When RhSb3S8 in R-3m is calculated with DFT-LDA (remark: doubtful: it includes the strain energy of another functional's geometry), the E_f is -0.4 eV atom⁻¹.